{"formula": "In2B5AlN8", "sg": "P3m1", "xc": "DFT (PBE)", "volume [Å³/atom]": 9}